First-principles data

## amorphous SiO2 surface with an OH density of 4.1 nm⁻², reaction [CH3O3S]* + MoO2Cl2 → Cl* + [CH3O3S]MoO2Cl at a full inhibitor layer of methanesulfonic acid (bound by MeSO3H + OH* → CH3SO3* + H2O; 3.4 per nm²), 1.45 nm² cell, gas at 10 Pa
transition-state theory on r²SCAN+rVV10 results
remark: not checked against measurements; an unconfirmed saddle; one patch of a glass that a learned potential made; the slab has a lower form; with estimated vibrations
Arrhenius activation energy of the reaction from the adsorbed state (400 °C): 1.58 eV
log10 of the prefactor of the reaction from the adsorbed state in s⁻¹ (400 °C): 12.4
log10 of the rate constant of the reaction from the adsorbed state in s⁻¹ (400 °C): 0.5
log10 of the reverse rate constant in s⁻¹ (400 °C): 5.5
log10 of the reaction probability per collision (400 °C): -12.2

## amorphous HfO2 surface with an OH density of 6.7 nm⁻², reaction O-H* + PH3 → O-PH2* + H2, 1.19 nm² cell, gas at 10 Pa
transition-state theory on r²SCAN+rVV10 results
remark: this method missed its lab check on sticking probabilities; a lower path may exist; one patch of a glass that a learned potential made; with estimated vibrations
Arrhenius activation energy of the reaction from the adsorbed state (250 °C): 2.37 eV
log10 of the prefactor of the reaction from the adsorbed state in s⁻¹ (250 °C): 11.5
log10 of the rate constant of the reaction from the adsorbed state in s⁻¹ (250 °C): -11.3
log10 of the reverse rate constant in s⁻¹ (250 °C): -4.1
log10 of the reaction probability per collision (250 °C): -21.7